Computed values

| compound | case | method | remark | bond dissociation energy at 0 K [eV] |
|---|---|---|---|---|
| Cl atom loss from gaseous CoCl₂(NH₂) to form CoCl(NH₂) | - | r²SCAN-D4//ωB97X-D3(BJ) | not checked against measurements; an electronic state is unsure | 2.87 |
| Ni(PF₃) → Ni + PF₃ (gas phase) | - | PBE0-D3(BJ)//ωB97X-D3(BJ) | not checked against measurements; the double hybrid and the other functionals disagree | 1.09 |
| H atom loss from gaseous CF₃OCH₃ to form CF₃OCH₂ | parent molecule: methyl trifluoromethyl ether | PBE0-D3(BJ)//ωB97X-D3(BJ) | not checked against measurements | 4.11 |
| gas-phase dissociation BMe2(OSiMe3) → BMe(OSiMe3) + CH3 | - | r²SCAN-D4//ωB97X-D3(BJ) | not checked against measurements | 3.98 |
| F atom loss from gaseous GeF₃(NH₂) to form GeF₂(NH₂) | - | B2GP-PLYP-D3(BJ)//ωB97X-D3(BJ) | not checked against measurements | 5.36 |
| Br atom loss from gaseous PtBr₃ to form PtBr₂ | - | PBE0-D3(BJ)//ωB97X-D3(BJ) | not checked against measurements | 1.63 |
| the gas-phase dissociation ReO3Cl → ReO3 + Cl | - | ωB97M-V//ωB97X-D3(BJ) | not checked against measurements | 4.08 |
| H atom loss from gaseous SnH₂(NH₂)₂ to form SnH(NH₂)₂ | - | PBE0-D3(BJ)//ωB97X-D3(BJ) | not checked against measurements | 2.89 |
| gas-phase dissociation InH(OEt) → InH + OEt | - | PBE0-D3(BJ)//ωB97X-D3(BJ) | not checked against measurements; a structure keeps a stray imaginary mode | 1.73 |
| gas-phase dissociation SnH2Ph → SnHPh + H | - | r²SCAN-D4//ωB97X-D3(BJ) | not checked against measurements | 2.02 |
| H atom loss from gaseous CHCl to form CCl | - | B2GP-PLYP-D3(BJ)//ωB97X-D3(BJ) | not checked against measurements; a ground state's spin is unsure | 3.25 |
| gas-phase dissociation BH2(OSiMe3) → BH2 + OSiMe3 | - | ωB97M-V//ωB97X-D3(BJ) | not checked against measurements | 6.58 |
| gas-phase dissociation Cu(OH)(Me-amd) → Cu(OH) + Me-amd | Me-amd: N,N'-dimethylacetamidinato | PBE0-D3(BJ)//ωB97X-D3(BJ) | not checked against measurements | 2.77 |
| H atom loss from gaseous SiH₂(NSi₂H₆) to form SiH(NSi₂H₆) | - | ωB97M-V//ωB97X-D3(BJ) | not checked against measurements | 2.19 |
| gas-phase dissociation BH2(OMe) → BH2 + OCH3 | - | CCSD(T)//ωB97X-D3(BJ) | not checked against measurements | 6.03 |
| the gas-phase dissociation SnCl4(OH2) → SnCl4 + H2O | - | r²SCAN-D4//ωB97X-D3(BJ) | not checked against measurements | 0.30 |
| the gas-phase dissociation Ru(OH)3 → Ru(OH)2 + OH | - | PBE0-D3(BJ)//ωB97X-D3(BJ) | not checked against measurements | 2.97 |
| gas-phase dissociation APTES → CH3CH2OSi(OCH2CH3)CH2CH2CH2NH2 + OEt | parent molecule: (3-aminopropyl)triethoxysilane | PBE0-D3(BJ)//ωB97X-D3(BJ) | not checked against measurements; a structure keeps a stray imaginary mode | 4.81 |
| gas-phase dissociation Mo(NMe2) → Mo + NMe2 | - | r²SCAN-D4//ωB97X-D3(BJ) | not checked against measurements | 2.06 |
| gas-phase diatomic CrO dissociating to Cr + O | - | r²SCAN-D4//ωB97X-D3(BJ) | not checked against measurements | 4.67 |
| gas-phase diatomic SeH dissociating to Se + H | - | ωB97M-V//ωB97X-D3(BJ) | not checked against measurements | 3.20 |
| gas-phase dissociation HfCp2F2 → HfCpF2 + Cp | - | ωB97M-V//ωB97X-D3(BJ) | not checked against measurements | 4.05 |
| the gas-phase dissociation Ru(O)H → RuO + H | - | PBE0-D3(BJ)//ωB97X-D3(BJ) | not checked against measurements | 2.68 |
| I atom loss from gaseous TiCl₂I to form TiCl₂ | - | B2GP-PLYP-D3(BJ)//ωB97X-D3(BJ) | not checked against measurements | 3.08 |